Computed values

Bis(tert-butylimido)bis(dimethylamido)molybdenum adsorbed on a full inhibitor layer of (dimethylamino)trimethylsilane (bound by SiMe3(NMe2) → SiC5H14N* + ½ H2; 2.0 per nm²), less one molecule per cell, on W (110), bare (in-plane cell area 1.48 nm²) was studied in transition-state theory on rev-vdW-DF2//r²SCAN+rVV10 (remark: not checked against measurements; the inhibitors move aside, over an unknown barrier; with estimated vibrations), where its Arrhenius desorption activation energy of the intact molecule at 250 °C equals 2.86 eV, its lg(k_des/s⁻¹), molecular desorption, T = 150 °C equals -10.6, its lg(k_des/s⁻¹), molecular desorption, T = 250 °C equals -4.0 and its lg(k_des/s⁻¹), molecular desorption, T = 350 °C equals 0.4.

Within transition-state theory on optB88-vdW//r²SCAN+rVV10, bis(ethylcyclopentadienyl)ruthenium adsorbed on amorphous Si3N4 with 4.3 NH2 and 4.3 NH per nm² (1.16 nm² cell) (remark: not checked against measurements; crowded by its periodic images; one patch of a glass that a learned potential made; the slab has a lower form) is found to have an Arrhenius desorption activation energy of the intact molecule at 250 °C of 0.97 eV, a lg(k_des/s⁻¹), molecular desorption, T = 150 °C of 6.0, a lg(k_des/s⁻¹), molecular desorption, T = 250 °C of 8.2, a lg(k_des/s⁻¹), molecular desorption, T = 350 °C of 9.7 and a lg(k_des/s⁻¹), molecular desorption, T = 450 °C of 10.8.

Within transition-state theory on HSE06-D3(BJ)//r²SCAN+rVV10, MoCl5 adsorbed on a full inhibitor layer of dichlorodimethylsilane (bound by SiMe2Cl2 + H* → SiC2H6Cl* + HCl; 3.6 per nm²), less one molecule per cell, on amorphous Al2O3 with 7.2 OH/nm² (in-plane cell area 1.11 nm²) (remark: not checked against measurements; one patch of a glass that a learned potential made; the slab has a lower form; with estimated vibrations) is found to have an Arrhenius desorption activation energy of the intact molecule at 400 °C of 0.72 eV, a lg(k_des/s⁻¹), molecular desorption, T = 250 °C of 9.6, a lg(k_des/s⁻¹), molecular desorption, T = 400 °C of 11.2 and a lg(k_des/s⁻¹), molecular desorption, T = 550 °C of 12.1.

Within transition-state theory on r²SCAN+rVV10, bis(ethylcyclopentadienyl)ruthenium adsorbed on a full inhibitor layer of butyltrihydroxysilane (bound by Si(nBu)(OH)3 → SiC4H11O3* + H*; 2.8 per nm²), less one molecule per cell, on amorphous SiO2 with a methylated surface, used as a model of SiOCH, having 2.8 Si-CH3 and 1.4 OH per square nanometer (in-plane cell area 1.45 nm²) (remark: not checked against measurements; one patch of a glass that a learned potential made; the slab may have a lower form; with estimated vibrations) is found to have an Arrhenius desorption activation energy of the intact molecule at 250 °C of 0.79 eV, a log10 of the frequency factor for molecular desorption in s⁻¹ at 250 °C of 18.2, a lg(k_des/s⁻¹), molecular desorption, T = 150 °C of 8.8, a lg(k_des/s⁻¹), molecular desorption, T = 250 °C of 10.7 and a lg(k_des/s⁻¹), molecular desorption, T = 350 °C of 11.9.

WCl5 adsorbed on a full inhibitor layer of acetylacetone (enol) (bound by Hacac → C5H7O2* + ½ H2; 3.4 per nm²) on pristine TiN(100) (in-plane cell area 1.78 nm²) was studied in transition-state theory on rev-vdW-DF2//r²SCAN+rVV10 (remark: not checked against measurements; each molecule is taken to wait as the bound ion; the adsorbed precursor is ionized, so this holds only at about one per cell; with estimated vibrations), where its Arrhenius desorption activation energy of the intact molecule at 400 °C equals 1.25 eV, its lg(k_des/s⁻¹), molecular desorption, T = 250 °C equals 4.8, its lg(k_des/s⁻¹), molecular desorption, T = 400 °C equals 7.6 and its lg(k_des/s⁻¹), molecular desorption, T = 550 °C equals 9.3.

(cyclopentadienyl)tris(dimethylamido)hafnium adsorbed on a full inhibitor layer of pyridine (bound by pyridine → C5H4N* + ½ H2; 4.7 per nm²), less one molecule per cell, on Cu (111), bare (in-plane cell area 1.48 nm²) was studied in transition-state theory on r²SCAN+rVV10 (remark: not checked against measurements; with estimated vibrations), where its Arrhenius desorption activation energy of the intact molecule at 250 °C equals 0.81 eV, its log10 of the frequency factor for molecular desorption in s⁻¹ at 250 °C equals 19.1, its lg(k_des/s⁻¹), molecular desorption, T = 150 °C equals 9.4, its lg(k_des/s⁻¹), molecular desorption, T = 250 °C equals 11.3 and its lg(k_des/s⁻¹), molecular desorption, T = 350 °C equals 12.6.

Within transition-state theory on ωB97M-V//r²SCAN+rVV10, H2O adsorbed on a full inhibitor layer of hexamethyldisilazane (bound by SiMe3(NHSiMe3) + H* → SiC3H9* + SiC3H11N; 2.5 per nm²) on amorphous HfO2 with 6.7 OH/nm² (in-plane cell area 1.19 nm²) (remark: r2SCAN+rVV10 missed its lab check on layers' densities and losses; one patch of a glass that a learned potential made) is found to have an Arrhenius desorption activation energy of the intact molecule at 250 °C of 0.92 eV, a lg(k_des/s⁻¹), molecular desorption, T = 150 °C of 5.6, a lg(k_des/s⁻¹), molecular desorption, T = 250 °C of 7.7, a lg(k_des/s⁻¹), molecular desorption, T = 350 °C of 9.1 and a lg(k_des/s⁻¹), molecular desorption, T = 450 °C of 10.1.

Within transition-state theory on ωB97M-V//r²SCAN+rVV10, (1,3-cyclohexadiene)(p-cymene)ruthenium adsorbed on AlN(0001) with θ(NH2) = 0.75 and θ(NH3) = 0.25 per top-layer Al atom (in-plane cell area 1.00 nm²) (remark: not checked against measurements; crowded by its periodic images; the polar slab has an unscreened field) is found to have an Arrhenius desorption activation energy of the intact molecule at 250 °C of 0.92 eV, a lg(k_des/s⁻¹), molecular desorption, T = 150 °C of 6.9, a lg(k_des/s⁻¹), molecular desorption, T = 250 °C of 9.0, a lg(k_des/s⁻¹), molecular desorption, T = 350 °C of 10.4 and a lg(k_des/s⁻¹), molecular desorption, T = 450 °C of 11.4.

Within transition-state theory on rev-vdW-DF2//r²SCAN+rVV10, tricarbonyl(cycloheptatriene)molybdenum adsorbed on a full inhibitor layer of (dimethylamino)trimethylsilane (bound by SiMe3(NMe2) → SiC5H14N* + ½ H2; 2.0 per nm²), less one molecule per cell, on Mo (110), bare (in-plane cell area 1.54 nm²) (remark: not checked against measurements; the adsorbed molecule has taken so much charge that it has all but reacted; with estimated vibrations) is found to have an Arrhenius desorption activation energy of the intact molecule at 250 °C of 5.28 eV, a lg(k_des/s⁻¹), molecular desorption, T = 150 °C of -41.6, a lg(k_des/s⁻¹), molecular desorption, T = 250 °C of -29.5 and a lg(k_des/s⁻¹), molecular desorption, T = 350 °C of -21.4.

Within transition-state theory on optB88-vdW//r²SCAN+rVV10, tetrakis(dimethylamido)hafnium adsorbed on a full inhibitor layer of acetylacetone (enol) (bound by Hacac → C5H7O2* + ½ H2; 2.5 per nm²) on Ru (0001), bare (in-plane cell area 1.57 nm²) (remark: not checked against measurements; with estimated vibrations) is found to have an Arrhenius desorption activation energy of the intact molecule at 250 °C of 1.05 eV, a lg(k_des/s⁻¹), molecular desorption, T = 150 °C of 6.5, a lg(k_des/s⁻¹), molecular desorption, T = 250 °C of 9.0 and a lg(k_des/s⁻¹), molecular desorption, T = 350 °C of 10.6.